{"compound": "monoclinic HfO2", "space_group": "P21/c", "system": "Ti on Hf's site, charge -2, spin 1, about C1 symmetry, nucleus: O with 3 Hf at 2.10 to 2.18 Å and 1 Ti at 2.25 Å, 2.25 Å from the atom with the most spin", "method": "r²SCAN on HSE06 geometries", "remark": "in a test radical the isotropic part was over 25% off the all-electron value", "isotropic ¹⁷O HFCC [MHz]": -0.07, "anisotropic ¹⁷O hyperfine coupling constant b (A∥ = a + 2b) [MHz]": -1.03}